DFT results

| formula | space group | method | calculated band gap [eV] |
|---|---|---|---|
| D024 Pt₃Zr | P6₃/mmc | r²SCAN | 0.00 |